Simulation summary

Compound & System & Theory & Pb charge in Knizia's intrinsic atomic orbital scheme [e] & Intrinsic atomic orbital charge on the 5-aminotetrazolate ligand [e] & Average IAO charge per water ligand [e] & IAO charge on the hydroxide ligand [e] & Charge of the most positive hydrogen atom in the intrinsic atomic orbital basis [e] \\
\hline
uncharged aqueous species [Pb(CH$_{2}$N$_{5}$)(OH)(H$_{2}$O)$_{3}$] & roughly square pyramidal, singlet, ligand bound by 1 ring N; ligand, in any protonation state: 5-aminotetrazolate & ωB97M-V/SMD//B3LYP-D4 with no outer waters & 1.19 & -0.66 & 0.04 & -0.66 & 0.417 \\